Relaxed structures from a DFT study of these cases:
- an N vacancy with added F near the interface of h-BN on monolayer MoS2
- an N vacancy near the interface of h-BN on monolayer MoS2

They can include metastable forms and reference structures, such as a clean host or a free molecule. Learned potentials proposed many of the starting structures, and made any amorphous part.

A periodic cell (B126FMo26N126S52, charge -1), relaxed in r2SCAN+rVV10:
331
Lattice="11.4384 0 0 0 19.8119 0 0 0 16.3476" pbc="T T T"
S 4.598 0.005 1.526
S 1.518 0.765 1.527
S 9.874 1.531 1.532
S 6.796 2.297 1.54
S 3.721 3.057 1.542
S 0.637 3.817 1.542
S 1.96 9.138 1.548
S 10.312 9.898 1.546
S 4.158 11.419 1.542
S 1.076 12.184 1.533
S 9.435 12.946 1.532
S 6.356 13.708 1.531
S 3.275 14.474 1.526
S 0.197 15.237 1.522
S 8.558 16.001 1.523
S 5.477 16.765 1.522
S 2.396 17.527 1.521
S 10.756 18.29 1.522
S 7.677 19.055 1.524
S 8.991 4.581 1.553
S 5.918 5.34 1.567
S 2.842 6.1 1.556
S 11.193 6.859 1.551
S 8.113 7.619 1.569
S 5.038 8.378 1.569
S 7.234 10.656 1.551
Mo 11.195 0.253 3.082
Mo 8.116 1.016 3.087
Mo 5.037 1.777 3.091
Mo 1.958 2.539 3.092
Mo 10.315 3.303 3.098
Mo 7.236 4.065 3.11
Mo 4.159 4.826 3.112
Mo 1.079 5.589 3.106
Mo 9.436 6.352 3.115
Mo 6.357 7.113 3.122
Mo 3.278 7.875 3.115
Mo 0.198 8.637 3.104
Mo 8.556 9.398 3.112
Mo 5.475 10.159 3.111
Mo 2.396 10.922 3.096
Mo 10.755 11.683 3.092
Mo 7.676 12.445 3.094
Mo 4.595 13.208 3.088
Mo 1.515 13.97 3.082
Mo 9.876 14.732 3.08
Mo 6.797 15.494 3.08
Mo 3.715 16.256 3.078
Mo 0.636 17.017 3.076
Mo 8.997 17.78 3.078
Mo 5.917 18.542 3.079
Mo 2.836 19.302 3.079
S 1.517 0.753 4.639
S 9.875 1.516 4.644
S 1.075 12.199 4.644
S 9.439 12.958 4.644
S 6.355 13.721 4.642
S 3.272 14.483 4.638
S 0.197 15.243 4.635
S 8.558 16.004 4.634
S 5.475 16.766 4.634
S 2.395 17.525 4.633
S 10.756 18.285 4.634
S 7.676 19.046 4.636
S 4.596 19.805 4.638
S 6.795 2.276 4.65
S 3.717 3.037 4.653
S 0.639 3.804 4.654
S 8.997 4.568 4.662
S 5.917 5.329 4.671
S 2.838 6.095 4.666
S 11.2 6.862 4.663
S 8.119 7.623 4.672
S 5.035 8.385 4.672
S 1.955 9.152 4.659
S 10.321 9.912 4.657
S 7.237 10.673 4.661
S 4.15 11.437 4.654
N 6.329 7.146 7.841
N 6.328 0.541 7.939
B 6.601 1.959 7.934
N 7.963 2.429 7.949
N 5.511 2.9 7.921
B 8.235 3.846 7.947
B 5.784 4.318 7.903
N 7.146 4.786 7.889
N 4.693 5.258 7.894
B 7.417 6.204 7.891
B 4.969 6.676 7.887
N 8.782 6.674 7.901
B 2.517 7.147 7.939
N 3.876 7.619 7.883
N 1.426 8.09 7.937
B 9.052 8.089 7.904
B 6.601 8.56 7.887
N 10.415 8.562 7.92
B 4.151 9.033 7.901
N 7.964 9.035 7.884
B 1.7 9.505 7.928
N 5.512 9.508 7.893
N 3.061 9.978 7.921
B 10.686 9.976 7.928
N 0.61 10.449 7.927
B 8.234 10.447 7.94
N 9.597 10.921 7.942
B 0.882 11.863 7.948
N 0.608 17.052 7.932
B 0.881 18.468 7.949
B 4.966 0.071 7.952
N 8.779 0.07 7.959
B 2.515 0.544 7.979
B 0.064 1.016 8.004
N 3.876 1.014 7.962
N 1.426 1.487 8.015
B 9.052 1.488 7.977
N 10.414 1.958 8.017
B 4.149 2.431 7.96
B 1.699 2.904 8.03
N 3.059 3.373 7.994
B 10.686 3.375 8.031
N 9.598 4.316 7.993
B 3.333 4.79 7.964
B 0.882 5.261 8.021
N 2.243 5.731 7.983
B 9.869 5.732 7.971
N 11.231 6.203 7.995
B 0.065 7.618 7.954
B 5.784 10.918 7.965
B 3.334 11.391 7.965
N 7.146 11.393 7.984
N 4.695 11.864 7.998
N 2.244 12.336 7.967
B 9.867 12.335 7.972
B 7.417 12.805 8.028
N 11.23 12.808 7.956
B 4.967 13.277 8.037
N 8.778 13.279 8.014
B 2.516 13.749 7.986
B 0.064 14.221 7.96
N 3.877 14.221 8.026
N 1.426 14.693 7.959
B 9.05 14.692 8.006
B 6.6 15.163 8.047
N 10.412 15.165 7.965
B 4.149 15.635 8.015
N 7.961 15.636 8.025
B 1.698 16.108 7.954
N 5.511 16.107 8.032
N 3.06 16.579 7.972
B 10.684 16.58 7.95
B 8.233 17.051 7.988
B 5.783 17.522 7.993
N 9.595 17.523 7.956
B 3.332 17.995 7.963
N 7.144 17.994 7.979
N 4.694 18.466 7.966
N 2.243 18.939 7.954
B 9.868 18.94 7.959
B 7.417 19.41 7.956
N 11.23 19.412 7.964
N 0.609 3.845 8.053
N 6.328 13.75 8.061
N 7.437 6.185 10.962
N 4.94 6.665 10.959
N 6.605 8.588 10.958
N 5.785 4.319 11.126
B 7.154 4.8 11.073
B 4.69 5.275 11.073
B 8.767 6.663 11.076
N 2.506 7.144 11.148
B 3.881 7.603 11.072
N 9.047 8.088 11.129
N 4.152 9.031 11.127
B 7.947 9.034 11.073
B 5.526 9.5 11.072
N 8.239 10.457 11.149
N 5.785 10.929 11.15
B 6.331 0.549 11.248
B 3.881 1.02 11.249
N 9.055 1.483 11.245
N 6.603 1.959 11.226
B 10.416 1.958 11.247
N 4.152 2.431 11.227
B 7.965 2.433 11.21
N 1.699 2.898 11.246
B 5.515 2.915 11.199
B 3.061 3.376 11.212
N 10.688 3.368 11.234
B 0.609 3.844 11.237
N 8.24 3.837 11.15
B 9.597 4.315 11.179
N 3.326 4.783 11.152
N 0.879 5.256 11.223
B 2.242 5.73 11.176
N 9.873 5.725 11.153
B 11.227 6.2 11.203
N 0.059 7.616 11.217
B 1.423 8.085 11.204
B 10.4 8.555 11.199
N 1.699 9.503 11.226
B 3.069 9.966 11.201
N 10.685 9.975 11.226
B 0.609 10.442 11.242
B 9.596 10.918 11.21
N 3.335 11.39 11.229
B 7.147 11.392 11.176
B 4.698 11.861 11.212
N 9.872 12.338 11.245
N 7.421 12.812 11.232
N 4.969 13.282 11.245
B 8.782 13.279 11.245
B 6.331 13.751 11.246
N 4.97 0.072 11.254
B 8.783 0.072 11.254
N 2.519 0.542 11.256
N 0.068 1.011 11.258
B 1.429 1.487 11.255
B 6.327 7.147 11.329
N 0.883 11.862 11.254
B 2.247 12.329 11.251
B 11.234 12.804 11.255
N 2.518 13.749 11.257
N 0.068 14.223 11.259
B 3.881 14.221 11.256
B 1.43 14.692 11.259
N 9.056 14.697 11.256
N 6.604 15.169 11.257
B 10.417 15.165 11.258
N 4.153 15.639 11.259
B 7.966 15.639 11.257
N 1.702 16.109 11.258
B 5.515 16.111 11.258
B 3.064 16.581 11.258
N 10.69 16.581 11.258
B 0.613 17.052 11.258
N 8.238 17.054 11.258
N 5.787 17.526 11.258
B 9.6 17.525 11.258
N 3.336 17.997 11.257
B 7.149 17.999 11.257
N 0.886 18.467 11.258
B 4.698 18.471 11.257
B 2.248 18.941 11.258
N 9.872 18.938 11.258
N 7.42 19.412 11.254
B 11.234 19.411 11.259
F 6.326 7.15 12.785
N 0.615 3.847 14.439
N 6.335 13.742 14.44
B 4.972 0.07 14.542
N 8.785 0.072 14.534
B 2.522 0.545 14.514
B 0.071 1.018 14.489
N 3.883 1.015 14.529
N 1.433 1.489 14.475
B 9.057 1.491 14.516
N 10.419 1.96 14.475
B 4.157 2.434 14.541
B 1.707 2.907 14.46
N 3.069 3.378 14.506
B 10.69 3.378 14.468
N 9.6 4.318 14.536
B 0.889 5.263 14.477
N 2.252 5.732 14.54
N 11.233 6.202 14.506
B 0.072 7.615 14.543
B 3.342 11.382 14.539
N 7.152 11.382 14.549
B 0.888 11.856 14.536
N 4.704 11.852 14.509
N 2.251 12.328 14.522
B 9.872 12.325 14.519
B 7.423 12.795 14.478
N 11.235 12.8 14.532
B 4.974 13.266 14.463
N 8.784 13.271 14.483
B 2.523 13.742 14.509
B 0.069 14.215 14.537
N 3.885 14.213 14.473
N 1.432 14.687 14.541
B 9.056 14.686 14.495
B 6.606 15.157 14.456
N 10.418 15.16 14.537
B 4.156 15.629 14.489
N 7.967 15.632 14.479
N 5.517 16.102 14.473
N 3.067 16.575 14.533
B 8.239 17.047 14.516
B 5.789 17.519 14.51
N 9.601 17.522 14.548
B 3.338 17.992 14.54
N 7.15 17.992 14.523
N 4.7 18.464 14.535
N 2.249 18.938 14.546
B 9.874 18.94 14.54
B 7.423 19.41 14.539
N 11.237 19.412 14.535
N 6.334 0.542 14.553
B 6.606 1.961 14.569
N 7.968 2.433 14.554
N 5.517 2.904 14.599
B 8.237 3.853 14.607
B 3.346 4.795 14.588
B 9.867 5.735 14.582
B 2.532 7.144 14.611
N 1.437 8.085 14.557
N 10.418 8.555 14.592
B 1.708 9.498 14.568
N 3.071 9.97 14.598
B 10.691 9.969 14.565
N 0.616 10.442 14.552
B 8.237 10.434 14.615
B 5.792 10.903 14.595
N 9.6 10.912 14.556
B 1.704 16.103 14.55
B 10.69 16.576 14.554
N 0.615 17.049 14.573
B 0.887 18.467 14.553
B 5.79 4.321 14.706
N 8.782 6.671 14.745
B 9.056 8.084 14.702
B 4.161 9.026 14.71
N 7.152 4.79 14.759
N 4.702 5.262 14.752
N 3.888 7.613 14.765
N 7.967 9.026 14.764
N 5.522 9.497 14.758
B 7.415 6.21 14.886
B 4.987 6.677 14.89
B 6.606 8.543 14.892
N 6.336 7.142 15.164

A periodic cell (B126FMo26N126S52, net moment 1 μB), relaxed in r2SCAN+rVV10:
331
Lattice="11.4384 0 0 0 19.8119 0 0 0 16.3476" pbc="T T T"
S 4.523 0.508 1.536
S 1.44 1.268 1.536
S 9.795 2.032 1.547
S 3.645 3.551 1.548
S 0.557 4.311 1.544
S 2.762 6.591 1.538
S 11.115 7.352 1.536
S 8.037 8.112 1.541
S 4.96 8.875 1.531
S 1.879 9.64 1.522
S 10.238 10.402 1.521
S 7.159 11.165 1.521
S 4.078 11.931 1.516
S 1 12.694 1.514
S 9.361 13.457 1.515
S 6.28 14.221 1.515
S 3.199 14.982 1.515
S 0.121 15.745 1.516
S 8.48 16.51 1.52
S 5.401 17.271 1.522
S 2.321 18.031 1.523
S 10.677 18.796 1.528
S 7.599 19.56 1.535
S 6.721 2.792 1.56
S 8.915 5.071 1.561
S 5.841 5.83 1.56
Mo 11.118 0.755 3.093
Mo 8.039 1.517 3.103
Mo 4.961 2.279 3.104
Mo 1.881 3.042 3.099
Mo 10.239 3.804 3.107
Mo 7.159 4.566 3.114
Mo 4.08 5.328 3.105
Mo 1 6.091 3.094
Mo 9.359 6.852 3.101
Mo 6.278 7.613 3.099
Mo 3.198 8.377 3.084
Mo 0.12 9.138 3.08
Mo 8.479 9.9 3.083
Mo 5.397 10.663 3.077
Mo 2.318 11.425 3.071
Mo 10.68 12.187 3.071
Mo 7.6 12.949 3.072
Mo 4.518 13.711 3.07
Mo 1.44 14.472 3.07
Mo 9.801 15.234 3.072
Mo 6.72 15.996 3.074
Mo 3.64 16.756 3.075
Mo 0.56 17.518 3.077
Mo 8.919 18.281 3.082
Mo 5.84 19.042 3.086
Mo 2.761 19.803 3.087
S 4.52 0.491 4.648
S 1.442 1.257 4.648
S 2.758 6.607 4.648
S 11.123 7.367 4.645
S 8.039 8.128 4.648
S 4.953 8.892 4.641
S 1.878 9.653 4.633
S 10.242 10.412 4.633
S 7.157 11.175 4.632
S 4.075 11.937 4.628
S 1 12.696 4.626
S 9.362 13.457 4.627
S 6.278 14.219 4.627
S 3.198 14.978 4.627
S 0.121 15.738 4.628
S 8.48 16.5 4.631
S 5.399 17.259 4.633
S 2.32 18.018 4.635
S 10.678 18.781 4.639
S 7.599 19.541 4.645
S 9.8 2.021 4.656
S 6.72 2.783 4.663
S 3.64 3.549 4.658
S 0.564 4.317 4.654
S 8.922 5.078 4.662
S 5.837 5.841 4.661
N 7.179 4.644 7.849
N 6.361 0.399 7.932
B 6.633 1.815 7.916
N 7.996 2.285 7.903
N 5.543 2.757 7.914
B 8.268 3.7 7.893
B 5.817 4.171 7.892
N 9.632 4.172 7.906
B 3.366 4.644 7.944
N 4.726 5.117 7.892
N 2.276 5.588 7.939
B 9.903 5.587 7.892
B 7.451 6.058 7.866
N 11.264 6.059 7.912
B 4.999 6.531 7.888
N 8.814 6.533 7.871
B 2.549 7.003 7.914
N 6.361 7.006 7.88
B 0.097 7.475 7.909
N 3.91 7.476 7.907
N 1.459 7.947 7.912
B 9.085 7.948 7.913
B 6.634 8.42 7.936
N 10.446 8.42 7.922
B 4.183 8.891 7.939
B 1.732 9.363 7.928
N 3.094 9.834 7.948
N 0.642 10.306 7.942
B 0.914 11.721 7.949
N 2.276 12.192 7.949
B 2.549 13.607 7.946
B 0.097 14.079 7.946
N 1.459 14.551 7.927
B 1.732 15.967 7.942
N 3.093 16.438 7.948
N 7.178 17.852 7.941
B 7.451 19.268 7.937
B 2.549 0.401 8.032
B 0.098 0.872 8.03
N 3.91 0.872 8.005
B 9.085 1.343 7.952
N 10.448 1.815 7.998
B 4.183 2.287 7.977
B 1.732 2.758 8.027
N 3.093 3.23 7.998
B 10.72 3.229 7.973
N 0.643 3.701 8.002
B 0.915 5.115 7.951
N 7.996 8.892 7.961
N 5.545 9.363 7.975
B 10.718 9.835 7.953
B 8.267 10.306 8.008
B 5.817 10.777 8.016
N 9.629 10.777 8.002
B 3.367 11.249 7.969
N 7.178 11.248 8.048
N 4.728 11.72 8.012
B 9.901 12.193 7.999
B 7.45 12.664 8.04
N 11.262 12.664 7.962
B 5 13.135 8.006
N 8.811 13.135 8.025
N 6.361 13.606 8.029
N 3.911 14.078 7.966
B 9.084 14.55 7.988
B 6.633 15.021 7.992
N 10.445 15.022 7.955
B 4.183 15.494 7.958
N 7.995 15.493 7.981
N 5.544 15.965 7.965
B 10.719 16.438 7.954
N 0.642 16.911 7.956
B 8.268 16.909 7.956
B 5.816 17.381 7.952
N 9.63 17.381 7.957
B 3.365 17.854 7.975
B 0.915 18.326 7.997
N 4.727 18.325 7.963
N 2.276 18.798 8.011
B 9.903 18.797 7.973
N 11.264 19.269 8.013
B 4.999 19.741 7.967
N 8.814 19.739 7.952
N 1.46 1.344 8.057
N 7.457 6.083 10.861
N 8.279 3.673 11.022
N 5.796 4.151 11.021
B 8.829 6.537 11.002
B 6.351 7.014 11.002
B 7.998 2.28 11.114
B 5.54 2.753 11.116
B 9.616 4.145 11.086
B 4.73 5.086 11.085
N 9.897 5.58 11.091
N 5.003 6.521 11.091
N 9.092 7.946 11.094
N 6.632 8.419 11.096
B 7.998 8.887 11.127
N 2.546 0.386 11.247
B 6.361 0.395 11.216
N 0.097 0.857 11.238
B 3.908 0.86 11.224
B 1.457 1.329 11.24
N 9.086 1.326 11.174
N 6.632 1.803 11.162
B 10.444 1.799 11.193
N 4.176 2.272 11.177
N 1.728 2.746 11.229
B 3.091 3.215 11.192
N 10.72 3.216 11.164
B 0.639 3.687 11.206
N 3.36 4.634 11.162
N 0.911 5.106 11.214
B 2.274 5.574 11.204
B 11.26 6.046 11.179
N 2.55 6.992 11.219
N 0.097 7.464 11.207
B 3.912 7.461 11.181
B 1.462 7.935 11.231
B 10.452 8.414 11.182
N 4.184 8.879 11.208
N 1.733 9.351 11.245
B 5.543 9.36 11.184
B 3.093 9.824 11.239
N 10.722 9.826 11.228
B 0.645 10.297 11.246
N 8.269 10.296 11.207
N 5.816 10.771 11.229
B 9.633 10.77 11.229
N 3.366 11.238 11.249
B 7.177 11.242 11.229
B 4.727 11.714 11.247
N 9.903 12.182 11.247
N 7.451 12.655 11.248
B 8.813 13.127 11.25
B 7.178 17.845 11.249
N 9.901 18.783 11.246
N 7.45 19.257 11.235
B 11.262 19.255 11.248
N 4.999 19.729 11.236
B 8.812 19.728 11.221
B 7.179 4.643 11.306
N 0.916 11.711 11.252
B 2.278 12.183 11.253
B 11.265 12.655 11.252
N 4.999 13.127 11.253
N 2.549 13.597 11.253
B 6.361 13.599 11.252
N 0.098 14.068 11.253
B 3.91 14.071 11.254
B 1.46 14.541 11.253
N 9.085 14.54 11.253
N 6.634 15.013 11.254
B 10.447 15.012 11.253
N 4.183 15.484 11.254
B 7.995 15.485 11.254
N 1.732 15.954 11.253
B 5.544 15.957 11.254
B 3.093 16.428 11.254
N 10.719 16.425 11.254
B 0.642 16.898 11.254
N 8.267 16.898 11.253
N 5.816 17.371 11.253
B 9.629 17.37 11.252
N 3.365 17.842 11.254
N 0.914 18.311 11.255
B 4.727 18.316 11.25
B 2.275 18.785 11.254
F 7.236 4.946 12.742
N 1.455 1.324 14.431
N 7.175 11.22 14.428
B 7.447 12.636 14.445
B 2.546 0.382 14.455
B 0.093 0.853 14.464
N 3.909 0.854 14.493
N 10.441 1.795 14.525
B 1.728 2.739 14.466
N 3.091 3.209 14.519
N 0.635 3.679 14.493
B 0.911 5.092 14.535
N 2.275 5.563 14.543
N 1.456 7.92 14.543
B 4.182 8.862 14.537
N 7.992 8.861 14.545
B 1.728 9.335 14.53
N 5.544 9.331 14.505
N 3.092 9.806 14.514
B 10.713 9.806 14.512
N 0.637 10.279 14.52
B 8.263 10.275 14.471
B 5.815 10.747 14.457
N 9.625 10.75 14.469
B 3.364 11.222 14.503
B 0.91 11.694 14.528
N 4.726 11.692 14.464
N 2.273 12.165 14.532
B 9.897 12.166 14.482
N 11.258 12.638 14.523
B 4.997 13.108 14.482
N 8.808 13.11 14.465
B 2.545 13.582 14.545
N 6.358 13.581 14.463
B 0.093 14.055 14.546
N 3.908 14.053 14.527
B 9.08 14.526 14.507
B 6.63 14.997 14.504
N 10.442 14.999 14.54
B 4.179 15.47 14.537
N 7.991 15.47 14.516
N 5.541 15.942 14.531
N 3.09 16.416 14.544
B 10.715 16.416 14.538
N 0.639 16.889 14.534
B 8.264 16.887 14.537
B 5.813 17.359 14.54
N 9.626 17.36 14.533
B 3.362 17.833 14.514
B 0.911 18.306 14.49
N 4.724 18.304 14.525
N 2.274 18.778 14.474
B 9.898 18.778 14.516
N 11.26 19.249 14.475
B 4.996 19.721 14.534
N 8.808 19.721 14.548
N 6.358 0.381 14.586
B 9.079 1.326 14.593
B 4.183 2.269 14.565
B 10.71 3.21 14.571
B 3.368 4.621 14.593
N 11.257 6.033 14.584
B 2.547 6.977 14.561
B 0.093 7.448 14.562
N 3.911 7.448 14.59
B 9.078 7.915 14.619
B 6.632 8.386 14.599
N 10.44 8.39 14.55
N 1.456 14.527 14.567
B 1.728 15.944 14.551
N 7.175 17.831 14.55
B 7.447 19.248 14.564
B 6.63 1.795 14.681
N 7.992 2.266 14.727
N 5.54 2.739 14.713
N 9.623 4.148 14.726
N 4.726 5.091 14.739
B 9.896 5.563 14.698
B 5 6.506 14.704
N 8.808 6.506 14.767
N 6.361 6.978 14.76
B 8.26 3.68 14.857
B 5.818 4.149 14.857
B 7.446 6.029 14.877
N 7.174 4.614 15.094

A periodic cell (B126FMo26N126S52, net moment 1 μB), relaxed in r2SCAN+rVV10:
331
Lattice="11.4384 0 0 0 19.8119 0 0 0 16.3476" pbc="T T T"
S 1.464 0.734 1.527
S 9.821 1.499 1.532
S 6.743 2.263 1.539
S 3.667 3.023 1.541
S 0.583 3.783 1.541
S 11.139 6.826 1.549
S 1.906 9.107 1.543
S 10.259 9.867 1.541
S 7.181 10.627 1.546
S 4.104 11.39 1.536
S 1.022 12.155 1.527
S 9.381 12.916 1.527
S 6.303 13.68 1.526
S 3.221 14.445 1.521
S 0.143 15.208 1.519
S 8.504 15.972 1.52
S 5.423 16.736 1.52
S 2.343 17.497 1.519
S 10.703 18.26 1.52
S 7.624 19.024 1.524
S 4.545 19.785 1.526
S 8.939 4.547 1.551
S 5.865 5.307 1.564
S 2.788 6.066 1.553
S 8.059 7.586 1.567
S 4.985 8.345 1.565
Mo 11.142 0.221 3.081
Mo 8.063 0.984 3.087
Mo 4.984 1.745 3.09
Mo 1.904 2.507 3.092
Mo 10.262 3.27 3.097
Mo 7.183 4.032 3.107
Mo 4.105 4.793 3.109
Mo 1.025 5.557 3.103
Mo 9.383 6.319 3.112
Mo 6.303 7.081 3.119
Mo 3.223 7.843 3.11
Mo 0.144 8.606 3.099
Mo 8.502 9.367 3.106
Mo 5.422 10.128 3.104
Mo 2.342 10.892 3.09
Mo 10.702 11.653 3.086
Mo 7.622 12.415 3.088
Mo 4.541 13.178 3.082
Mo 1.462 13.94 3.076
Mo 9.823 14.701 3.076
Mo 6.743 15.464 3.076
Mo 3.662 16.226 3.075
Mo 0.584 16.987 3.074
Mo 8.944 17.749 3.076
Mo 5.863 18.511 3.078
Mo 2.783 19.271 3.079
S 1.463 0.721 4.639
S 9.822 1.484 4.644
S 6.742 2.244 4.649
S 4.096 11.407 4.646
S 1.022 12.168 4.638
S 9.385 12.927 4.638
S 6.3 13.69 4.637
S 3.218 14.452 4.633
S 0.144 15.211 4.631
S 8.505 15.973 4.632
S 5.421 16.734 4.632
S 2.341 17.493 4.632
S 10.703 18.253 4.633
S 7.624 19.015 4.636
S 4.543 19.773 4.638
S 3.664 3.006 4.652
S 0.585 3.772 4.652
S 8.944 4.536 4.66
S 5.863 5.297 4.668
S 2.784 6.064 4.662
S 11.146 6.832 4.659
S 8.065 7.593 4.668
S 4.981 8.356 4.666
S 1.901 9.122 4.653
S 10.267 9.882 4.651
S 7.183 10.643 4.653
N 6.355 0.565 7.946
B 6.628 1.981 7.941
N 5.538 2.923 7.938
B 5.811 4.339 7.921
N 7.173 4.809 7.906
N 4.72 5.281 7.922
B 7.445 6.224 7.896
B 4.994 6.696 7.899
N 8.809 6.697 7.909
N 6.356 7.169 7.854
N 3.903 7.641 7.9
N 1.453 8.112 7.946
B 9.08 8.111 7.895
B 6.628 8.583 7.869
N 10.441 8.584 7.917
B 4.176 9.056 7.892
N 7.991 9.057 7.874
B 1.726 9.527 7.919
N 5.538 9.53 7.883
N 3.087 10 7.91
B 10.713 9.999 7.914
N 0.636 10.472 7.918
B 8.262 10.472 7.917
B 5.811 10.944 7.938
N 9.623 10.944 7.928
B 3.36 11.415 7.941
B 0.909 11.887 7.933
N 2.271 12.358 7.95
N 11.257 12.83 7.949
B 1.726 16.132 7.949
N 0.636 17.075 7.932
B 0.909 18.491 7.945
B 4.993 0.093 7.957
N 8.807 0.093 7.96
B 2.542 0.567 7.978
B 0.092 1.038 7.999
N 3.904 1.037 7.968
N 1.454 1.51 8.014
B 9.08 1.51 7.975
N 10.441 1.981 8.014
B 4.176 2.453 7.973
N 7.991 2.452 7.953
B 1.726 2.925 8.037
N 3.087 3.396 8.012
B 10.714 3.396 8.032
B 8.262 3.867 7.954
N 9.625 4.339 7.999
B 3.36 4.811 7.985
B 0.909 5.282 8.034
N 2.27 5.755 8.007
B 9.897 5.753 7.976
N 11.258 6.226 8.007
B 2.543 7.168 7.952
B 0.092 7.64 7.957
N 7.173 11.416 7.965
N 4.722 11.887 7.976
B 9.895 12.359 7.96
B 7.444 12.831 8.013
B 4.994 13.301 8.018
N 8.806 13.302 8.01
B 2.544 13.773 7.971
B 0.091 14.245 7.955
N 3.905 14.244 8.014
N 1.454 14.716 7.953
B 9.078 14.717 8.008
B 6.627 15.188 8.047
N 10.439 15.188 7.971
B 4.177 15.659 8.009
N 7.988 15.659 8.033
N 5.538 16.13 8.034
N 3.088 16.602 7.969
B 10.712 16.604 7.954
B 8.261 17.075 7.996
B 5.81 17.546 7.998
N 9.622 17.546 7.963
B 3.36 18.018 7.962
N 7.172 18.017 7.988
N 4.721 18.489 7.97
N 2.271 18.963 7.951
B 9.896 18.963 7.959
B 7.444 19.433 7.961
N 11.258 19.435 7.959
N 0.637 3.868 8.061
N 6.355 13.772 8.052
N 6.633 8.606 10.868
N 7.455 6.196 11.024
N 4.972 6.674 11.026
B 8.004 9.059 11.007
B 5.528 9.536 11.008
B 7.174 4.803 11.118
B 4.716 5.276 11.12
B 8.792 6.668 11.089
B 3.906 7.609 11.09
N 9.073 8.102 11.096
N 4.179 9.044 11.096
N 8.268 10.469 11.099
N 5.808 10.942 11.101
B 7.174 11.41 11.132
N 9.077 1.493 11.25
N 6.626 1.968 11.239
N 4.175 2.44 11.241
B 7.988 2.439 11.225
B 5.537 2.918 11.221
B 3.084 3.383 11.228
N 10.711 3.38 11.242
N 8.262 3.849 11.177
B 0.633 3.852 11.245
N 5.808 4.326 11.166
B 9.62 4.322 11.197
N 3.352 4.795 11.182
N 0.904 5.269 11.234
B 2.267 5.738 11.197
N 9.896 5.739 11.168
B 11.253 6.21 11.21
N 2.536 7.156 11.167
N 0.087 7.629 11.219
B 1.45 8.097 11.209
B 10.436 8.569 11.184
N 1.725 9.515 11.224
B 3.088 9.984 11.186
N 10.711 9.987 11.212
B 0.638 10.458 11.236
B 9.628 10.937 11.187
N 3.36 11.401 11.213
N 0.909 11.873 11.25
B 4.719 11.882 11.188
B 2.269 12.347 11.244
N 9.898 12.349 11.233
N 7.445 12.819 11.211
N 4.992 13.293 11.234
B 8.809 13.292 11.234
B 6.353 13.765 11.234
N 4.992 0.081 11.258
B 8.805 0.081 11.257
N 2.541 0.552 11.258
B 6.354 0.555 11.254
N 0.09 1.022 11.259
B 3.903 1.027 11.255
B 1.451 1.495 11.258
B 10.438 1.966 11.252
N 1.722 2.909 11.252
B 6.355 7.166 11.312
B 11.259 12.82 11.251
N 2.542 13.761 11.253
N 0.092 14.233 11.258
B 3.903 14.236 11.251
B 1.453 14.706 11.258
N 9.079 14.705 11.252
N 6.627 15.177 11.253
B 10.441 15.178 11.257
N 4.175 15.649 11.257
B 7.989 15.65 11.255
N 1.725 16.12 11.258
B 5.537 16.122 11.257
B 3.086 16.593 11.258
N 10.713 16.591 11.258
B 0.636 17.064 11.258
N 8.261 17.063 11.258
N 5.809 17.535 11.259
B 9.623 17.535 11.258
N 3.359 18.007 11.258
B 7.171 18.008 11.258
N 0.908 18.477 11.258
B 4.72 18.48 11.259
N 9.895 18.948 11.259
B 2.269 18.951 11.258
N 7.443 19.421 11.257
B 11.256 19.421 11.259
F 6.411 7.461 12.748
N 0.629 3.847 14.435
N 6.349 13.743 14.433
B 6.62 15.159 14.449
B 4.986 0.07 14.544
N 8.799 0.071 14.538
B 2.535 0.544 14.519
B 0.085 1.017 14.496
N 3.897 1.015 14.529
N 1.447 1.488 14.479
B 9.071 1.489 14.523
N 10.434 1.96 14.482
B 4.17 2.432 14.536
B 1.72 2.905 14.459
N 3.082 3.377 14.495
B 10.705 3.376 14.471
N 9.614 4.318 14.533
B 0.901 5.261 14.469
N 2.265 5.732 14.52
N 11.246 6.202 14.498
B 0.084 7.615 14.539
N 1.448 8.086 14.545
N 0.629 10.443 14.548
B 3.355 11.385 14.544
B 0.902 11.858 14.536
N 4.718 11.854 14.513
N 2.265 12.329 14.522
B 9.886 12.328 14.515
B 7.437 12.798 14.476
N 11.249 12.801 14.524
B 4.988 13.27 14.464
N 8.798 13.273 14.472
B 2.537 13.744 14.511
B 0.083 14.217 14.531
N 3.899 14.215 14.472
N 1.446 14.688 14.538
B 9.07 14.688 14.484
N 10.432 15.161 14.525
B 4.17 15.631 14.488
N 7.981 15.633 14.467
N 5.531 16.104 14.468
N 3.081 16.576 14.534
B 10.705 16.578 14.549
B 8.254 17.049 14.509
B 5.803 17.52 14.508
N 9.615 17.522 14.542
B 3.353 17.993 14.543
N 7.165 17.993 14.518
N 4.714 18.465 14.536
B 9.888 18.939 14.542
B 7.437 19.41 14.541
N 11.251 19.412 14.54
N 6.348 0.542 14.554
B 6.62 1.959 14.569
N 7.982 2.432 14.554
N 5.531 2.904 14.589
B 8.252 3.849 14.6
B 3.357 4.792 14.566
B 9.883 5.733 14.578
B 2.542 7.144 14.595
N 10.431 8.556 14.589
B 1.721 9.499 14.566
N 3.084 9.97 14.596
B 10.704 9.971 14.567
B 8.252 10.438 14.625
B 5.805 10.908 14.606
N 9.614 10.913 14.555
N 7.165 11.384 14.552
B 1.719 16.105 14.55
N 0.629 17.05 14.571
B 0.901 18.467 14.557
N 2.264 18.939 14.55
B 5.803 4.318 14.685
N 7.165 4.789 14.733
N 4.714 5.262 14.714
N 8.796 6.671 14.733
N 3.9 7.613 14.741
B 9.069 8.086 14.705
B 4.173 9.028 14.708
N 7.981 9.029 14.774
N 5.534 9.501 14.766
B 7.433 6.203 14.864
B 4.991 6.672 14.86
B 6.62 8.551 14.884
N 6.346 7.137 15.101
